Relaxed structures from a DFT study of Te on Si's site at the perfect 60° dislocation in Si (Fd-3m)

They can include metastable forms and reference structures, such as a clean host or a free molecule. Learned potentials proposed many of the starting structures, and made any amorphous part.

The defect in the dipole's cell (Si575Te, charge +2, net moment 0.5 μB), relaxed in r2SCAN:
576
Lattice="18.2425 -18.9558 -1.0481 21.6862 18.9558 0.6063 0 0 15.3992" pbc="T T T"
Si 23.799 -0.394 -0.194
Si 25.935 0.458 -0.204
Si 17.612 -2.76 -0.07
Si 19.826 -16.202 0.011
Si 22.109 -15.408 0.022
Si 20.034 -6.723 0.044
Si 22.244 -5.927 0.041
Si 15.464 -3.598 0
Si 22.067 -3.563 -0.045
Te 29.037 -3.304 0.027
Si 24.266 -2.732 -0.034
Si 15.519 -15.402 0.067
Si 15.65 -13.06 0.136
Si 22.266 -13.042 0.07
Si 24.537 -12.288 0.109
Si 17.852 -12.24 0.087
Si 17.888 -9.884 0.104
Si 24.567 -9.9 0.104
Si 20.097 -9.085 0.078
Si 13.493 -6.835 0.142
Si 26.761 -6.708 0.114
Si 15.634 -5.95 0.081
Si 11.296 -3.177 0.138
Si 13.536 -9.153 0.173
Si 26.822 -9.121 0.162
Si 29.042 -6.01 0.188
Si 11.337 -9.884 0.343
Si 10.891 -0.929 0.328
Si 32.038 -2.512 0.43
Si 9.127 -6.142 0.48
Si 38.811 -0.424 0.516
Si 32.366 -0.209 0.463
Si 34.61 0.474 0.525
Si 6.913 -6.786 0.606
Si 9.143 -3.857 0.591
Si 34.997 2.788 0.736
Si 5 -2.745 0.758
Si 30.794 3.838 0.896
Si 33.023 6.767 0.88
Si 5.441 -0.41 0.969
Si 7.713 0.312 1.037
Si 1.157 0.411 0.975
Si 30.807 6.124 1.004
Si 29.069 0.892 1.147
Si 8.401 2.621 1.132
Si 28.597 9.864 1.141
Si 28.643 3.142 1.339
Si 10.841 3.29 1.339
Si 10.84 5.743 1.293
Si 26.439 6.811 1.336
Si 13.093 9.056 1.313
Si 26.399 9.13 1.31
Si 17.675 5.913 1.433
Si 24.293 5.939 1.397
Si 13.094 6.631 1.358
Si 19.887 6.709 1.432
Si 19.838 9.072 1.403
Si 15.349 9.857 1.376
Si 22.049 9.877 1.378
Si 15.406 12.25 1.377
Si 22.101 12.237 1.399
Si 17.68 13.019 1.417
Si 24.307 13.066 1.351
Si 24.469 15.418 1.423
Si 15.618 2.727 1.493
Si 22.302 2.75 1.54
Si 17.826 3.547 1.513
Si 24.453 3.587 1.475
Si 17.864 15.385 1.473
Si 20.143 16.188 1.481
Si 13.969 -0.454 1.67
Si 20.524 -0.411 1.72
Si 27.165 -0.255 1.745
Si 16.108 0.39 1.658
Si 22.701 0.408 1.729
Si 18.767 -15.399 1.949
Si 18.735 -3.569 1.873
Si 25.464 -3.522 1.932
Si 14.368 -2.804 1.919
Si 20.917 -2.759 1.861
Si 16.534 -16.231 1.975
Si 18.93 -13.038 2.004
Si 21.167 -12.241 1.997
Si 21.209 -9.874 2.004
Si 16.791 -9.097 2.035
Si 23.446 -9.09 2.021
Si 16.728 -6.744 2.008
Si 23.394 -6.711 1.98
Si 18.912 -5.929 1.962
Si 25.627 -5.902 2.029
Si 12.357 -3.909 2.044
Si 14.577 -12.259 2.069
Si 14.608 -9.924 2.096
Si 27.967 -9.929 2.112
Si 12.431 -6.19 2.119
Si 27.645 -2.572 2.119
Si 30.246 -6.641 2.168
Si 10.234 -9.164 2.305
Si 32.545 -5.886 2.25
Si 31.197 0.717 2.275
Si 10.227 -6.865 2.367
Si 32.783 -3.511 2.379
Si 35.087 -2.761 2.392
Si 8.127 -2.949 2.548
Si 35.539 -0.417 2.453
Si 37.8 0.385 2.466
Si 5.867 -5.965 2.553
Si 5.943 -3.639 2.654
Si 33.964 3.623 2.676
Si 10.845 -0.896 2.772
Si 31.757 2.945 2.767
Si 34.056 5.95 2.78
Si 2.2 -0.398 2.902
Si 4.485 0.405 2.938
Si 8.569 -0.667 2.958
Si 4.956 2.742 2.996
Si 29.716 6.826 2.978
Si 29.696 9.128 3.039
Si 7.301 3.463 3.06
Si 7.417 5.853 3.092
Si 27.551 6.04 3.243
Si 9.706 6.592 3.196
Si 11.964 9.88 3.224
Si 25.31 9.931 3.227
Si 12.146 2.627 3.319
Si 14.285 5.877 3.305
Si 16.52 6.69 3.345
Si 23.188 6.728 3.32
Si 16.486 9.07 3.312
Si 23.136 9.082 3.297
Si 18.724 9.858 3.329
Si 18.782 12.226 3.342
Si 25.348 12.258 3.263
Si 21.022 13.029 3.335
Si 25.554 2.804 3.417
Si 14.392 3.495 3.381
Si 21.17 3.559 3.446
Si 27.65 3.714 3.368
Si 21.004 5.917 3.364
Si 21.21 15.389 3.399
Si 23.449 16.22 3.377
Si 12.686 0.309 3.499
Si 18.986 2.75 3.459
Si 17.212 -0.421 3.625
Si 19.375 0.402 3.618
Si 23.912 -0.389 3.674
Si 26.077 0.495 3.689
Si 15.474 -3.601 3.845
Si 22.077 -3.558 3.808
Si 17.621 -2.764 3.788
Si 24.287 -2.739 3.839
Si 19.832 -16.195 3.865
Si 15.473 -15.429 3.904
Si 22.111 -15.395 3.873
Si 22.272 -13.029 3.92
Si 17.84 -12.252 3.936
Si 20.094 -9.088 3.928
Si 20.036 -6.723 3.892
Si 15.633 -5.955 3.937
Si 22.247 -5.925 3.894
Si 11.217 -2.996 3.85
Si 15.631 -13.075 3.975
Si 24.544 -12.269 3.958
Si 17.883 -9.892 3.954
Si 24.586 -9.877 3.954
Si 26.842 -9.082 4.014
Si 13.506 -6.873 4.047
Si 26.828 -6.658 3.97
Si 29.079 -5.769 4.036
Si 29.1 -3.322 3.982
Si 13.54 -9.182 4.053
Si 11.334 -9.903 4.2
Si 31.54 -2.631 4.201
Si 32.086 -0.296 4.214
Si 9.136 -6.096 4.318
Si 34.427 0.417 4.333
Si 6.923 -6.759 4.448
Si 9.136 -3.799 4.414
Si 38.831 -0.426 4.379
Si 5.025 -2.748 4.626
Si 34.931 2.741 4.567
Si 33.014 6.745 4.74
Si 1.152 0.42 4.824
Si 30.804 3.787 4.773
Si 5.543 -0.422 4.861
Si 30.8 6.084 4.867
Si 7.884 0.291 4.975
Si 8.435 2.626 4.994
Si 28.599 9.889 4.985
Si 26.426 6.852 5.131
Si 26.395 9.163 5.13
Si 10.856 3.297 5.199
Si 10.846 5.746 5.15
Si 24.294 5.944 5.24
Si 13.097 6.631 5.212
Si 13.094 9.054 5.173
Si 15.35 9.856 5.23
Si 22.05 9.878 5.23
Si 15.404 12.247 5.237
Si 24.313 13.061 5.213
Si 15.606 2.727 5.34
Si 28.719 2.979 5.325
Si 24.444 3.59 5.329
Si 17.671 5.91 5.285
Si 19.885 6.706 5.285
Si 19.838 9.071 5.256
Si 22.103 12.238 5.253
Si 17.681 13.016 5.272
Si 24.485 15.416 5.289
Si 20.165 16.187 5.345
Si 22.296 2.754 5.383
Si 17.821 3.542 5.363
Si 17.9 15.379 5.354
Si 13.835 -0.5 5.492
Si 16.002 0.379 5.492
Si 22.704 0.411 5.544
Si 20.539 -0.412 5.55
Si 18.741 -3.572 5.726
Si 20.922 -2.76 5.711
Si 27.246 -0.315 5.673
Si 16.511 -16.231 5.815
Si 18.754 -15.402 5.796
Si 21.164 -12.242 5.847
Si 23.405 -6.708 5.83
Si 18.919 -5.93 5.813
Si 12.281 -3.74 5.805
Si 25.528 -3.512 5.781
Si 14.366 -2.808 5.755
Si 27.777 -2.635 5.845
Si 18.924 -13.042 5.853
Si 14.592 -12.276 5.924
Si 21.21 -9.874 5.854
Si 16.795 -9.097 5.885
Si 23.449 -9.088 5.87
Si 16.736 -6.742 5.858
Si 12.382 -6.063 5.935
Si 25.639 -5.893 5.871
Si 14.624 -9.95 5.955
Si 27.973 -9.918 5.959
Si 30.232 -6.614 5.988
Si 10.237 -9.145 6.146
Si 32.522 -5.869 6.095
Si 32.654 -3.479 6.141
Si 10.217 -6.843 6.207
Si 35.006 -2.752 6.201
Si 31.377 0.654 6.227
Si 35.477 -0.416 6.257
Si 37.764 0.387 6.292
Si 5.885 -5.961 6.409
Si 8.191 -2.949 6.421
Si 29.097 0.878 6.402
Si 5.991 -3.631 6.517
Si 34.001 3.625 6.537
Si 31.815 2.936 6.637
Si 34.072 5.95 6.633
Si 2.184 -0.394 6.736
Si 4.449 0.417 6.749
Si 4.958 2.749 6.838
Si 29.706 6.848 6.817
Si 8.772 -0.725 6.915
Si 7.302 3.481 6.9
Si 7.418 5.867 6.937
Si 29.699 9.147 6.879
Si 9.707 6.605 7.044
Si 27.575 3.889 7.133
Si 27.502 6.171 7.06
Si 23.142 9.085 7.147
Si 11.961 9.906 7.07
Si 25.328 9.906 7.088
Si 25.366 12.243 7.119
Si 12.149 2.595 7.178
Si 14.389 3.484 7.236
Si 14.282 5.869 7.159
Si 21.012 5.916 7.214
Si 16.516 6.686 7.197
Si 23.196 6.733 7.168
Si 16.483 9.066 7.165
Si 18.721 9.855 7.181
Si 18.778 12.222 7.196
Si 21.017 13.024 7.187
Si 23.442 16.223 7.225
Si 18.988 2.75 7.308
Si 25.558 2.796 7.252
Si 21.174 3.556 7.297
Si 21.212 15.383 7.258
Si 17.208 -0.417 7.438
Si 12.749 0.282 7.422
Si 19.385 0.402 7.445
Si 23.813 -0.401 7.508
Si 25.953 0.445 7.497
Si 17.605 -2.76 7.625
Si 19.827 -16.2 7.711
Si 22.111 -15.403 7.722
Si 20.037 -6.725 7.743
Si 22.248 -5.927 7.74
Si 15.458 -3.598 7.697
Si 22.087 -3.562 7.651
Si 24.297 -2.739 7.666
Si 15.483 -15.432 7.766
Si 15.635 -13.081 7.835
Si 22.273 -13.034 7.77
Si 17.84 -12.251 7.787
Si 24.546 -12.272 7.809
Si 17.884 -9.892 7.804
Si 24.589 -9.877 7.804
Si 20.094 -9.088 7.777
Si 13.492 -6.835 7.841
Si 26.837 -6.651 7.814
Si 15.632 -5.95 7.78
Si 29.095 -3.304 7.824
Si 11.296 -3.177 7.838
Si 13.535 -9.152 7.872
Si 26.845 -9.076 7.863
Si 29.089 -5.757 7.882
Si 11.336 -9.882 8.043
Si 10.892 -0.929 8.028
Si 31.543 -2.63 8.062
Si 32.237 -0.323 8.149
Si 9.127 -6.141 8.18
Si 38.807 -0.424 8.216
Si 34.512 0.399 8.221
Si 6.913 -6.786 8.307
Si 9.144 -3.857 8.291
Si 34.951 2.734 8.431
Si 5.007 -2.746 8.459
Si 30.794 3.84 8.595
Si 33.022 6.769 8.58
Si 5.445 -0.41 8.67
Si 7.716 0.313 8.737
Si 1.155 0.412 8.676
Si 30.808 6.125 8.703
Si 29.047 0.91 8.848
Si 8.404 2.622 8.832
Si 28.597 9.865 8.842
Si 28.639 3.157 9.038
Si 10.842 3.291 9.039
Si 10.841 5.744 8.993
Si 26.438 6.812 9.038
Si 13.088 9.062 9.014
Si 26.399 9.131 9.011
Si 17.675 5.913 9.133
Si 24.291 5.942 9.093
Si 13.093 6.635 9.058
Si 19.887 6.708 9.132
Si 19.838 9.071 9.104
Si 15.344 9.863 9.077
Si 22.05 9.876 9.079
Si 22.102 12.234 9.101
Si 15.393 12.258 9.078
Si 17.668 13.022 9.118
Si 24.309 13.064 9.052
Si 24.479 15.415 9.126
Si 15.618 2.726 9.192
Si 22.302 2.751 9.237
Si 17.826 3.548 9.212
Si 24.45 3.592 9.163
Si 17.841 15.39 9.175
Si 20.13 16.189 9.183
Si 13.97 -0.454 9.369
Si 20.521 -0.41 9.415
Si 27.176 -0.286 9.443
Si 16.108 0.39 9.357
Si 22.699 0.408 9.419
Si 20.903 -2.76 9.541
Si 18.76 -15.4 9.645
Si 18.726 -3.571 9.562
Si 25.519 -3.503 9.62
Si 14.367 -2.804 9.618
Si 16.524 -16.236 9.67
Si 18.927 -13.04 9.701
Si 21.166 -12.24 9.694
Si 21.212 -9.873 9.702
Si 16.788 -9.1 9.733
Si 23.449 -9.084 9.716
Si 16.726 -6.747 9.706
Si 23.406 -6.705 9.675
Si 18.909 -5.93 9.658
Si 25.639 -5.886 9.708
Si 12.357 -3.909 9.744
Si 27.759 -2.604 9.668
Si 14.573 -12.264 9.767
Si 14.605 -9.927 9.794
Si 27.971 -9.924 9.805
Si 30.228 -6.62 9.831
Si 12.431 -6.19 9.819
Si 10.234 -9.164 10.005
Si 32.518 -5.878 9.951
Si 32.638 -3.492 10.001
Si 31.171 0.71 9.968
Si 10.226 -6.864 10.067
Si 34.995 -2.758 10.06
Si 35.512 -0.429 10.141
Si 8.131 -2.949 10.249
Si 37.781 0.382 10.157
Si 5.868 -5.965 10.254
Si 5.947 -3.64 10.355
Si 33.956 3.614 10.371
Si 10.847 -0.896 10.473
Si 31.752 2.934 10.463
Si 34.053 5.943 10.476
Si 2.203 -0.398 10.599
Si 4.487 0.405 10.636
Si 8.571 -0.667 10.658
Si 4.958 2.743 10.694
Si 29.715 6.824 10.677
Si 29.696 9.127 10.739
Si 7.302 3.465 10.758
Si 7.419 5.856 10.79
Si 27.551 6.04 10.946
Si 9.707 6.597 10.894
Si 11.959 9.901 10.919
Si 25.311 9.93 10.929
Si 12.147 2.626 11.019
Si 14.285 5.877 11.002
Si 16.519 6.693 11.045
Si 23.188 6.728 11.019
Si 16.483 9.073 11.01
Si 23.137 9.081 10.997
Si 18.722 9.859 11.028
Si 18.777 12.227 11.04
Si 25.349 12.257 10.964
Si 21.019 13.028 11.034
Si 25.545 2.817 11.105
Si 14.393 3.494 11.081
Si 21.169 3.559 11.143
Si 27.648 3.713 11.072
Si 21.004 5.917 11.063
Si 21.211 15.388 11.09
Si 23.451 16.219 11.073
Si 12.688 0.308 11.199
Si 18.986 2.749 11.158
Si 17.211 -0.422 11.323
Si 19.374 0.402 11.314
Si 26.059 0.513 11.349
Si 23.899 -0.384 11.367
Si 15.474 -3.602 11.544
Si 22.048 -3.561 11.482
Si 17.62 -2.765 11.483
Si 24.246 -2.741 11.479
Si 19.83 -16.196 11.558
Si 15.47 -15.431 11.602
Si 22.109 -15.395 11.569
Si 22.271 -13.03 11.617
Si 17.838 -12.254 11.634
Si 24.584 -9.879 11.65
Si 20.091 -9.09 11.623
Si 20.032 -6.725 11.588
Si 15.633 -5.957 11.635
Si 22.242 -5.927 11.581
Si 29.066 -3.318 11.637
Si 11.219 -2.996 11.552
Si 15.629 -13.077 11.673
Si 24.543 -12.27 11.654
Si 17.88 -9.894 11.651
Si 26.84 -9.084 11.707
Si 13.506 -6.875 11.746
Si 26.822 -6.661 11.654
Si 29.069 -5.768 11.721
Si 13.539 -9.185 11.751
Si 11.333 -9.908 11.898
Si 31.508 -2.626 11.914
Si 32.076 -0.296 11.908
Si 9.137 -6.096 12.018
Si 34.421 0.413 12.029
Si 6.924 -6.76 12.149
Si 9.138 -3.799 12.116
Si 38.827 -0.427 12.064
Si 5.024 -2.747 12.324
Si 34.927 2.738 12.264
Si 33.011 6.74 12.436
Si 1.149 0.419 12.516
Si 30.801 3.776 12.471
Si 5.543 -0.422 12.559
Si 30.797 6.076 12.566
Si 7.884 0.291 12.674
Si 8.435 2.626 12.692
Si 28.6 9.888 12.685
Si 10.846 5.746 12.846
Si 26.427 6.851 12.834
Si 26.395 9.162 12.832
Si 10.856 3.297 12.897
Si 24.293 5.946 12.94
Si 13.097 6.631 12.908
Si 13.092 9.054 12.857
Si 15.346 9.861 12.928
Si 22.05 9.877 12.929
Si 15.395 12.255 12.928
Si 24.313 13.062 12.912
Si 15.607 2.726 13.039
Si 28.72 2.959 13.027
Si 24.44 3.593 13.025
Si 17.671 5.909 12.983
Si 19.885 6.706 12.985
Si 19.838 9.071 12.954
Si 22.103 12.237 12.95
Si 17.673 13.018 12.968
Si 17.872 15.384 13.008
Si 24.485 15.416 12.986
Si 20.148 16.187 13.022
Si 22.293 2.757 13.081
Si 17.822 3.541 13.063
Si 13.837 -0.5 13.192
Si 20.533 -0.412 13.249
Si 16.003 0.378 13.192
Si 22.696 0.414 13.238
Si 27.536 -2.598 13.303
Si 27.204 -0.262 13.342
Si 18.739 -3.573 13.423
Si 25.389 -3.542 13.434
Si 20.918 -2.76 13.402
Si 16.518 -16.228 13.511
Si 18.758 -15.403 13.492
Si 21.162 -12.247 13.545
Si 23.383 -6.721 13.525
Si 18.919 -5.931 13.51
Si 25.615 -5.915 13.548
Si 12.285 -3.741 13.506
Si 14.37 -2.809 13.456
Si 18.924 -13.042 13.551
Si 14.593 -12.275 13.622
Si 21.203 -9.879 13.551
Si 16.796 -9.097 13.584
Si 23.44 -9.099 13.565
Si 16.736 -6.742 13.557
Si 12.383 -6.065 13.635
Si 14.624 -9.95 13.654
Si 27.967 -9.925 13.652
Si 30.241 -6.635 13.651
Si 10.237 -9.147 13.845
Si 32.529 -5.868 13.804
Si 32.715 -3.479 13.807
Si 10.218 -6.845 13.906
Si 35.046 -2.748 13.888
Si 35.495 -0.406 13.948
Si 31.393 0.648 13.929
Si 37.777 0.388 13.984
Si 5.884 -5.96 14.108
Si 8.19 -2.949 14.122
Si 29.106 0.846 14.106
Si 5.988 -3.63 14.217
Si 34.005 3.626 14.237
Si 31.816 2.937 14.338
Si 34.071 5.951 14.331
Si 2.179 -0.394 14.43
Si 4.446 0.416 14.446
Si 4.955 2.747 14.535
Si 29.707 6.845 14.516
Si 8.771 -0.724 14.615
Si 7.3 3.478 14.598
Si 7.415 5.863 14.635
Si 29.699 9.145 14.579
Si 9.705 6.599 14.741
Si 27.579 3.877 14.834
Si 27.504 6.162 14.76
Si 23.142 9.084 14.848
Si 11.962 9.885 14.764
Si 25.327 9.907 14.788
Si 25.365 12.245 14.818
Si 12.149 2.595 14.878
Si 14.39 3.484 14.935
Si 14.282 5.869 14.856
Si 21.012 5.916 14.914
Si 16.516 6.686 14.895
Si 23.197 6.731 14.87
Si 16.483 9.065 14.859
Si 18.72 9.855 14.877
Si 18.778 12.223 14.889
Si 21.017 13.025 14.883
Si 21.199 15.385 14.942
Si 23.433 16.224 14.917
Si 18.989 2.749 15.009
Si 25.551 2.807 14.952
Si 21.174 3.556 14.998
Si 17.21 -0.417 15.14
Si 12.75 0.282 15.121
Si 19.386 0.401 15.147
